With r2SCAN on HSE06 geometries, we obtain for Al on Si's site next to a vacancy of O in Si2N2O in Cmc21 (charge 0, spin 1/2, about C1 symmetry, nucleus: N with 3 Si at 1.71 to 1.74 Å, 1.71 Å from the atom with the most spin, the 2nd highest in isotropic coupling's size of 3 such) (remark: this charge is never the stable one; in a test radical the isotropic part was over 25% off the all-electron value) a ¹⁴N Fermi contact hyperfine constant of 20.4 MHz and a dipolar hyperfine coupling T of ¹⁴N (A∥ = A_iso + 2T) of 4.14 MHz.

With DD-PBE0 on HSE06 geometries, we obtain for an As substitutional on N in 2H-aluminium nitride (charge +3, spin 1/2, about C1 symmetry, nucleus: N with 4 Al at 1.83 to 1.92 Å, 3.19 Å from the atom with the most spin, mean of 2 alike) a ¹⁴N Fermi contact hyperfine constant of 8.99 MHz, a dipolar hyperfine coupling T of ¹⁴N (A∥ = A_iso + 2T) of 4.21 MHz, a C_Q(¹⁴N) of 0.35 MHz and a site spin magnetisation (Voronoi-cell integration) of 0.079 electrons.

With DD-PBE0 on HSE06 geometries, we obtain for a Fe substitutional on Si in β-trisilicon tetranitride (charge 0, spin 2, about Cs symmetry, nucleus: N with 3 Si at 1.73 to 1.74 Å, 4.45 Å from the atom with the most spin) (remark: the ground state is unsure) a ¹⁴N Fermi contact hyperfine constant of -0.48 MHz, a dipolar hyperfine coupling T of ¹⁴N (A∥ = A_iso + 2T) of -0.32 MHz, a C_Q(¹⁴N) of -2.18 MHz and a site spin magnetisation (Voronoi-cell integration) of -0.024 electrons.

Calculations on a Co substitutional on Ga in hexagonal gallium mononitride (charge 0, spin 2, about Cs symmetry, nucleus: N with 3 Ga at 1.94 to 1.95 Å and 1 Co at 1.96 Å, 1.96 Å from the atom with the most spin, mean of 3 alike) with hybrid DFT (HSE06) yield a ¹⁴N Fermi contact hyperfine constant of 7.15 MHz, a dipolar hyperfine coupling T of ¹⁴N (A∥ = A_iso + 2T) of 1.57 MHz, a C_Q(¹⁴N) of -0.40 MHz, a η_EFG of 0.89, a site spin magnetisation (Voronoi-cell integration) of 0.188 electrons and a l = 0 projected spin population in the atom's PAW sphere of 0.011 electrons.